crystal & symmetry & system & theory & remark & result \\
\hline
the reaction Al(N(CH3)2)(CH3)* → Al(CH3)* + N(CH3)2* on Al/Sc-terminated Al3Sc(111) & - & - & r²SCAN+rVV10//rev-vdW-DF2 & the same calculation in rev-vdW-DF2 missed its lab check; the saddle has no imaginary mode on a rigid slab & forward activation barrier from the adsorbed reactant 0.75 eV \\
adsorbed HCOOH on Ru(0001) (cyclopentadienyl precoverage 1.9 nm⁻²) & - & lateral cell area: 1.59 nm² & rev-vdW-DF2 & - & shortest O–Ru bond length between adsorbate and surface 2.20 angstrom; r$_{max}$(O–C), adsorbate-internal bonds 1.31 angstrom; C–H bond distance in the adsorbate 1.10 angstrom; O–H bond distance in the adsorbate 1.05 angstrom \\
HfZrO4 & P21 & Bi on Zr's site, an ordered alloy, in the growth that favours it most, with chemical potentials relative to the elements of -1.56 eV for Bi and -9.04 eV for Zr & r²SCAN with HSE06 band edges & not checked against measurements & defect formation energy at the valence band maximum (q = +1) -0.54 eV; defect formation energy at the valence band maximum (q = 0) 1.41 eV; defect formation energy at the valence band maximum (q = -1) 3.31 eV; formation energy with the Fermi level at midgap 0.45 eV \\
amorphous oxide of In and Ga in the atomic ratio 1:5 & - & O atom (bonded to 1 In and 2 Ga at 1.85 to 2.13 Å) (the 3rd highest in coupling of 3 such), undefected host, quenched structure no. 2 & r²SCAN with semicore states & such values missed their lab check; a learned potential made the glass & ¹⁷O quadrupolar coupling constant C_Q 5.45 MHz \\
Sc-substituted anatase TiO$_{2}$ with 2 Sc on the Ti sublattice and 1 vacancy on the O sublattice per 12 f.u. & - & stress-free P1 structure, lowest-energy arrangement identified, parent anatase axes, a ≤ b & r²SCAN+rVV10 & not checked against measurements; the cell is polar, so this may be a frozen ferroelectric's response; includes local shifts around the defects & ionic contribution to the polarization based on formal charges 4.1 μC/cm2 \\
Ta at the Σ7 (321)[-111] symmetric tilt grain boundary in bcc Mo & - & one solute atom per 0.93 nm² & PBEsol & the same calculation in r2SCAN missed its lab check & min E$_{seg}$ vs. substitutional solute in bulk Mo (E$_{seg}$ < 0: segregation favored) -0.18 eV \\
F-covered amorphous HfO$_{2}$ (6.7 F atoms/nm²) & - & ligand transfer F* + Ga(NMe2)3 → NMe2* + GaF(NMe2)2, which hands NMe2 to a top Hf atom (originally bonded to 5 F and 1 O), A = 1.19 nm² per surface cell & r²SCAN+rVV10 & not checked against measurements; one patch of a glass that a learned potential made; the surface is metastable, as it has a lower form & E$_{ads}$ before reaction (negative = bound) -2.51 eV; energy of reaction from the isolated reactants to the adsorbed products, without desorption -1.09 eV; ΔE (separated reactants → separated products, most stable surface structure found) 0.04 eV \\
gaseous Ni(CO)3(NH3) & - & name: amminetricarbonylnickel & r²SCAN-D4//ωB97X-D3(BJ) & not checked against measurements & adiabatic electron affinity for forming the anion as weakly bound fragments 0.91 eV; anion VDE (anion is a weakly bound complex of fragments) 1.65 eV \\
beta-Si3N4 & P63/m & interstitial Ti, in its lowest form at each charge & DD-r²SCAN & not checked against measurements & transition level ε(2+/1+) measured from the VBM 3.36 eV; pressure dependence of the (+2/+1) level above E$_{V}$, d(E$_{T}$ − E$_{V}$)/dP 0 meV/GPa; d(E$_{C}$ − E$_{T}$)/dp, +2/+1 level 14 meV/GPa \\
InF3(01-12) & - & reaction In(acac)* + F* + Sn(acac)2(g) → In(acac)2* + SnF(acac)(g) at a top In atom (originally bonded to 6 F), 1.17 nm² cell & HSE06-D3(BJ)//r²SCAN+rVV10 & not checked against measurements; a state may be metastable; crowded by its periodic images & reaction energy of ligand uptake -0.17 eV \\
Al1 Ni1 & Pm-3m, No. 221 & vacancy-mediated migration of Ga, Al-site substitutional–vacancy pair, vacancy also on the Al site & r2SCAN & this method missed its lab check; an upper bound & extrinsic diffusion activation energy (fixed vacancy concentration) 1.98 eV \\
SnFI⁺ formation from gaseous SnFI$_{2}$⁺ by neutral loss of I & - & - & ωB97M-V//ωB97X-D3(BJ) & not checked against measurements & 0 K dissociation energy 1.64 eV \\
Ga1 In1 O4 Zn1 & P2/m, No. 10 & Si$_{\mathrm{Ga}}$–Li$_{\mathrm{Zn}}$ center, cation-ordered structure, lowest-energy configuration for each charge state & r2SCAN & not checked against measurements & Ω$_{rel}$ at q = 0 -4.8 Å^3; biaxial strain coefficient of the formation energy, (001) plane, tensile strain positive, charge state q = 0 113 meV/%; strain derivative of the defect formation energy under uniaxial tension along [100], charge state 0 15 meV/% \\
SiCl$_{3}$I on the Co/Si-terminated (100) surface of CoSi & - & - & rev-vdW-DF2 & this method missed its lab check on binding energies & adsorption Gibbs free energy ΔG$_{ads}$(T, p) at T = 200 °C and p = 10 Pa, harmonic approximation 0.27 eV; adsorption Gibbs free energy ΔG$_{ads}$(T, p) at T = 300 °C and p = 10 Pa, harmonic approximation 0.52 eV; adsorption Gibbs free energy ΔG$_{ads}$(T, p) at T = 400 °C and p = 10 Pa, harmonic approximation 0.77 eV \\
amorphous In-Ga-Zn-O (In:Ga:Zn = 2:1:2) & - & In atom (bonded to 5 O at 2.09 to 2.27 Å), undefected host, quenched structure no. 1 & LAK on r²SCAN geometries & such values missed their lab check, which had only other elements; a learned potential made the glass & ¹¹⁵In nuclear quadrupole coupling constant (C_Q) 294 MHz \\
RP-structured Ba$_{3}$Zr$_{2}$O$_{7}$ & - & (001) film at -2% biaxial strain, space group Ccce, the ideal Ruddlesden-Popper cell's axes a ≤ b, single domain at 0 K and fixed strain & LDA & not checked against measurements & out-of-plane dielectric constant between fields of ±1 MV/cm 24.7; out-of-plane ΔP at 1 MV/cm 2.10 μC/cm2; capacitive energy density at 1 MV/cm (E ⊥ film plane) 1.05 J/cm³ \\
freestanding (111)-oriented monoclinic ZrO$_{2}$ (P21/c) thin film with a thickness of 6 cation layers & - & bare surfaces & one-shot HSE06 on r²SCAN+rVV10 orbitals and geometries & this method missed its lab check; the k-mesh can miss a band edge & ionisation energy from the bulk band edge (mean of both faces) 7.96 eV \\
H adsorbed on clean Al(111), coverage 7.3 nm⁻² & - & A = 0.83 nm² per surface cell & RPBE//r²SCAN+rVV10 & a rebuilt layer, which a real surface needn't reach; r2SCAN+rVV10 missed its lab check on level shifts & electronic work function 4.14 eV; ΔΦ relative to the unmodified surface 0.12 eV \\
one N atom replacing one O atom in amorphous In-Ga-Zn oxide (In:Ga:Zn atomic ratio 4:1:1) & - & O position with first-shell In at 2.11, 2.11, 2.11 Å in the undefected host, E$_{F}$ at the CB minimum, (1/2)N$_{2}$ and (1/2)O$_{2}$ as energy references & r2SCAN & a learned potential made the glass; not checked against measurements, and a related check on crystals missed; a single hole may be bound too weakly; one site in one model; may include the glass's own relaxation & formation energy in charge state 0 4.73 eV \\
reaction Ti(N(CH3)2)4(g) + 3 SiH3Cl(g) → TiSi2(s) + SiHCl3(g) + 4 CH3NCH2(g) + 6 H2(g) & - & - & optB88-vdW//rev-vdW-DF2 & this method missed its lab check, putting depositions too far uphill & reaction energy (electronic) 4.91 eV; Gibbs free energy change at 200 °C for gaseous reactants and products each at 1 bar -0.07 eV; Gibbs free energy change at 300 °C for gaseous reactants and products each at 1 bar -0.94 eV; Gibbs free energy change at 400 °C for gaseous reactants and products each at 1 bar -1.82 eV \\
NaCl-type Al$_{0.67}$Sc$_{0.33}$N with Y substituting 2.08% of the cations & - & zero external stress, random alloy modelled by one Al$_{31}$Sc$_{16}$YN$_{48}$ SQS & LDA & the same calculation in r2SCAN+rVV10 missed its lab check & ΔE vs. wurtzite (B4) 17.2 meV per formula unit \\
CsCl-type CaCd & - & at the r2SCAN equilibrium geometry & PBEsol + Boltzmann transport with a constant relaxation time & the same calculation in r2SCAN missed its lab check on Hall coefficients for a constant mean free path & ordinary low-field Hall coefficient R$_{H}$ at 295 K (negative for electrons) 0.182 ×10⁻¹⁰ m³/C \\
RP-structured Sr$_{4}$Ti$_{3}$O$_{10}$ & - & (001) film at +1% biaxial strain, space group Fmm2, the ideal Ruddlesden-Popper cell's axes a ≤ b & r²SCAN+rVV10 & not checked against measurements; functionals disagree on whether it's polar; the cell is polar, so this may be a frozen ferroelectric's response & ionic contribution to the polarization based on formal charges 7.4 μC/cm2 \\
Ru(EtCp)2 adsorbed on fluorinated wurtzite ZnO(10-10), with 11.9 F per nm² & - & coverage 0.50 × 10¹⁴ cm⁻², molecular state & r²SCAN+rVV10 & the surface is metastable, as it has a lower form; a bond of the surface opens & Bader charge on the adsorbate (net, positive for electron loss) 0.44 e; shift in the local vacuum level above the surface upon adsorption -1.64 eV \\
gas-phase ligand exchange Rh(C2H4)2Cp + AlH3 → RhH(C2H4)2 + AlH2Cp & - & - & ωB97M-V//ωB97X-D3(BJ) & not checked against measurements & heat of reaction ΔH at 298 K 82.8 kJ/mol; Gibbs free energy of reaction at 100 °C and 1 bar 67.4 kJ/mol; Gibbs free energy of reaction at 200 °C and 1 bar 63.2 kJ/mol; Gibbs free energy of reaction at 300 °C and 1 bar 59.1 kJ/mol; Gibbs free energy of reaction at 400 °C and 1 bar 54.9 kJ/mol \\
zinc blende BP & F-43m, No. 216 & Na$_{\mathrm{i}}$, charge +1, defect conc. 1E20 cm-3, w/o free-carrier scattering & HSE06 (partly with r²SCAN force constants) + T-matrix and Boltzmann transport & the same calculation in r2SCAN missed its lab check on dopants that give free carriers & lattice thermal conductivity κ$_{L}$ at 300 K with the defect modeled as a massless force-constant perturbation 314 W m⁻¹ K⁻¹ \\
Hf$_{0.5}$Zr$_{0.5}$O$_{2}$ in the tetragonal P42/nmc phase with 6.25% lanthanum and 6.25% phosphorus substitution on the cation sublattice & - & zero external stress, random alloy modelled by one Hf$_{14}$Zr$_{14}$La$_{2}$P$_{2}$O$_{64}$ SQS & LDA & not checked against measurements; the tetragonal cell is distorted, and is tetragonal only on average & computed VBM–CBM gap (counting any defect levels) 4.05 eV \\
otherwise clean Si(001)-2×1, with one C atom just under the site & - & reaction Cl* + H* → HCl(g) (recombinative desorption) at the two atoms of one dimer (Si-Cl and Si-H), 2.36 nm² cell & HSE06-D3(BJ)//r²SCAN+rVV10 & r2SCAN+rVV10 missed its lab check on barriers; no saddle was found & activation barrier 3.11 eV \\
gas-phase dissociation PhCHO → C7H5O (SMILES O=[C]c1ccccc1) + H & - & parent molecule: benzaldehyde & B2GP-PLYP-D3(BJ)//ωB97X-D3(BJ) & not checked against measurements & bond dissociation energy D_0 3.76 eV \\
bare Si(100) in the p(2×2) buckled-dimer reconstruction & - & Ta atom (bonded to 5 F, and to Si of the surface) of intact adsorbed TaF5, coverage 0.85 × 10¹⁴ cm⁻² & PBEsol ΔSCF on r²SCAN+rVV10 geometries & not checked against measurements; partly dissociated, with a bond stretched by over 18%; less sure, as electrons probably drifted into a level that the hole pulls down; less sure for a transition metal in a compound & E$_{B}$(Ta 4f7/2) − E$_{B}$(Ta 4f7/2 of Ta bonded to 5 F in gas-phase TaF$_{5}$) -3.68 eV \\
oxygen interstitial defect in amorphous In-Ga-Zn oxide of metal composition In:Ga:Zn = 1:2:1 & - & site hosting a peroxo group at net defect charge 0, with Ga–O (1.97 Å) and Zn–O (2.06 Å) bonds to one atom and two In–O bonds (2.15, 2.16 Å) to the other & HISS & a learned potential made the glass; not checked against measurements, and a related check on crystals missed; a single hole may be bound too weakly; one site in one model & transition level ε(0/1-) measured down from the CBM 0.42 eV; transition level ε(1-/2-) measured down from the CBM 1.97 eV; acceptor ionization energy (0/1-) 3.29 eV; transition level ε(1-/2-) measured from the VBM 1.75 eV \\
a-SiO$_{2}$ slab carrying 1.4 free OH per nm² of surface & - & etch step (*O)3Si(OH) + HF(g) → (*O)2SiF(OH) + *OH (HF breaking the Si-O back bond), Si site with initial Si-O bond lengths of 1.62, 1.63, 1.65 and 1.66 Å, cleavage of the 1.66 Å bond, 1.45 nm² surface cell & HSE06-D3(BJ)//r²SCAN+rVV10 & not checked against measurements; one patch of a glass that a learned potential made; one site of one small amorphous model; the surface is metastable, as it has a lower form & adsorption energy E$_{ads}$ before reaction (negative = exothermic) -0.37 eV; reaction energy from separated reactants to product -1.94 eV; reaction energy ΔE at the best site identified (product minus isolated reactants) -2.04 eV \\